compound	system	functional	remark	initial-state O 1s core-level shift (CLS) from the mean O binding energy in the defect-free film [eV]	initial-state O 1s core-level shift (CLS) from the same atom's binding energy in the pristine structure [eV]
a-In–Ga–Zn–O with cation ratio In:Ga:Zn = 2:1:1	O atom (bonded to 3 In and 1 Zn; 3.89 Å from the defect) at interstitial H (charge -1; as a hydroxyl; nearest metals Ga at 2.4 Å, Zn at 2.5 Å, In at 2.6 Å, Zn at 2.7 Å and Ga at 3.1 Å)	DFT-r2SCAN	not checked against measurements; a learned potential made the glass; metals trap two of the electrons, and in HSE06 such forms are almost never as stable as charge +1; includes a lasting rearrangement of the glass; without the cell's charged background, about 0.2 eV higher per unit of positive charge; with the core hole its sign may differ	-0.17	-0.11
a-In–Ga–Zn–O with cation ratio In:Ga:Zn = 4:2:3	O atom (bonded to 3 In and 1 Zn; 3.19 Å from the defect) at interstitial H (charge -1; as H on metal; nearest metals Zn at 1.7 Å, Zn at 1.8 Å, In at 2.4 Å, In at 3.2 Å and Ga at 3.2 Å)	DFT-r2SCAN	not checked against measurements; a learned potential made the glass; usually not the lowest form at this charge; includes a lasting rearrangement of the glass; without the cell's charged background, about 0.2 eV higher per unit of positive charge; with the core hole its sign may differ	0.27	0.07